Simulation summary

Crystal; Symmetry; System; Method; Remark; Isotropic on-site force constant of Ru [eV/Å²]
zinc-blende Ge0.5Si0.5; -; Ru on the Ge site, ordered approximant, zero net defect charge; HSE06; from a small supercell, whose images affect the defect strongly; 17.5
zinc-blende AlAs; F-43m; Ru on Al's site, charge +1; HSE06; -; 16.3
diamond (C); -; Ru substitutional, charge state q = 0; HSE06; from a small supercell, whose images affect the defect strongly; 48.9
diamond-cubic Ge; Fd-3m; Ru on Ge's site, neutral; HSE06; from a small supercell, whose images affect the defect strongly; 16.8
zinc-blende InP; F-43m; Ru on the In site, q = +1; PBEsol; from a small supercell, whose images affect the defect strongly; 17.8